First-principles data

When FrGeCl3 in R3m is calculated with perturbation theory for the dielectric response (r2SCAN), the high-frequency dielectric constant ε∞ used in the polaron model is 3.84.